Simulation summary

[r²SCAN] Ba₂CaPt₃O₆ (Fmmm, orthorhombic): calculated band gap Eg = 1.70 eV
[optB86b-vdW] Nb₂PtTe₆ (C2/m, monoclinic): cell volume per atom = 26.8 Å³/atom